Calculations on TaCoPd6 (space group P-6m2) with DFT (PBEsol) yield an enthalpy of formation of -0.23 eV atom⁻¹. Calculations on gamma-InSe (space group R3m) (+2.4% biaxial strain in the (10-10) plane) with rev-vdW-DF2 yield an energy difference ΔE with respect to the unstrained lattice of 4.735 meV/atom and a half-trace of the in-plane stress tensor (compression negative) of 1.027 GPa. With hybrid DFT (HSE06), we obtain for Al₆Si₅ (space group R3̄c) (at 20 GPa) a calculated direct gap Eg,dir of 1.387 eV and a harmonic average of the effective mass of holes over crystal directions of 0.361 m₀. With r²SCAN+D3(BJ), we obtain for alpha-SeO₂ (-3.6% uniaxial strain along [100], other dimensions held) a mean NN distance of 1.695 Å, a smallest first-neighbour distance of oxygen of 1.639 Å and a longest center-to-vertex distance in the O coordination polyhedron of 1.808 Å. With PET-OMAD-S (machine-learned potential), we obtain for PtHg₄Cu₃ (space group Pmmm) a bulk modulus of 125 GPa. Calculations on Au₄Ni (space group I4/mmm) with MS0 yield a N(E) within ~0.2 eV of EF of 0.603 states/eV per atom. With HSE12s, we obtain for Mo₂NbVSe₈ (space group Pmm2) a largest on-site spin moment of 1.650 μ_B. Calculations on Ti8Ir (space group I4/mmm) (at 12 GPa) with DFT (r2SCAN) yield a dilatation ΔV/V of -7.515 %.